At the r2SCAN+rVV10 level, the reaction C=C + HCl → C(Cl)-CH of one molecule with one C=C bond in amorphous carbon hydrogenated to 36 at.% H (model composition C96H54) (at one 1.34 Å bond picked for a low transition state, with the attacked C bonded to 3 C, and the double bond's other C to 1 H and 2 C at angles of 110° and 126° to the bond, with the molecule beside it, before it reacts) (remark: the glass is a bond-switching model) shows a distance from the attacked C to the double bond's other C of 1.35 Å, an interatomic distance from the attacked C center to the Cl of the reacting molecule of 3.21 Å, a d(Cl_molecule–H_transferred) of 1.32 Å and a distance from the double bond's other C to the transferred H of 2.07 Å.